Calculated properties

| compound | case | method | I-H distance (breaking bond) [Å] | I-H Mayer bond order (breaking bond) | Ir-I distance (forming bond) [Å] | Ir-I Mayer bond order (forming bond) | Ir-H distance (forming bond) [Å] | Ir-H Mayer bond order (forming bond) |
|---|---|---|---|---|---|---|---|---|
| the transition state of the gas-phase oxidative addition Ir(Me-amd)(CO)2 + HI → IrH(Me-amd)I(CO)2 | singlet path; Me-amd: N,N'-dimethylacetamidinate | ωB97X-D3(BJ) | 1.97 | 0.45 | 3.06 | 0.39 | 1.63 | 0.55 |